## baddeleyite (zirconia), C$_{O}$-Ge$_{Zr}$, charge +1, spin 1/2, on the O site with 4 Zr at a mean 2.21 Å, about C1 symmetry, nucleus: Zr with 7 O at 2.01 to 2.43 Å, 3.39 Å from the atom with the most spin
DD-PBE0 on HSE06 geometries results
remark: this charge is never the stable one; the isotropic part lacks core polarization
axial ⁹¹Zr hyperfine coupling b (A∥ = a + 2b): -1.75 MHz

## ZrSiO$_{4}$ (zirconium silicate) (I4$_{1}$/amd), point defect V$_{O}$, charge +1, spin 1/2, about Cs symmetry, nucleus: Zr with 7 O at 2.03 to 2.27 Å, 3.78 Å from the atom with the most spin
DD-PBE0 on HSE06 geometries results
remark: this charge is never the stable one; the isotropic part lacks core polarization
axial ⁹¹Zr hyperfine coupling b (A∥ = a + 2b): -4.06 MHz